Cs2NaRhF6 (#225), +4.5% biaxial strain parallel to (001), zero out-of-plane strain
functional: GGA-PBEsol
energy relative to the unstrained cell: 15.87 meV/atom
mean in-plane stress, positive in tension: 2.958 GPa

Ti2PtCuIn2 (#187)
functional: GGA-PBEsol
lowest optical phonon at the zone centre (negative if imaginary): 67.02 cm⁻¹
resistivity from phonons at 300 K (in the basal plane): 95.26 μΩ cm
resistivity from phonons at 300 K (along c): 18.86 μΩ cm
electron-phonon coupling constant λ: 0.543
electrons' mean free path at 300 K: 2.756 nm

KNaLiAsS4 (#82)
functional: GGA-PBEsol
mean electron mass: 0.85 m_e

RuGaGe (#216)
functional: r²SCAN+rVV10
density of states within about 0.2 eV of the Fermi level: 0.529 states/eV per atom
mean Fermi velocity: 7.350 10⁵ m/s
Drude plasma energy (mean over directions): 7.108 eV
resistivity times mean free path, ρλ (mean over directions): 7.932 10⁻¹⁶ Ω m²